Computed values

## clean (111) surface of platinum, surface Pt atom (bonded to 9 Pt, and to Cl of the adsorbate; level with the adsorbate-free surface's top heavy atom; one of 3 alike) beside the adsorbed product of the step SiCl4 → SiCl3* + Cl*, surface coverage 0.94 nm⁻²
r²SCAN+rVV10 results
remark: the program warned about the relaxation's electronic state; the product may have lower forms
smallest bond length d(Pt–Pt): 2.68 angstrom
longest Pt–Pt bond length: 2.98 angstrom
bond length between surface Pt and adsorbate Cl: 2.47 angstrom